Calculated properties

[r²SCAN+rVV10] low-quartz SiO2 (0001) surface capped with F at 9.7 atoms per nm², etch step (*O)2SiF2 + HCl(g) → (*O)SiClF2 + *OH (HCl breaking the Si-O back bond), 1.44 nm² surface cell (remark: charges from the smooth valence density): total Bader charge of the gas-derived atoms at the transition state = -0.02 e, overall Bader (AIM) charge on the atoms of gas-phase origin with the products adsorbed on the surface = -0.03 e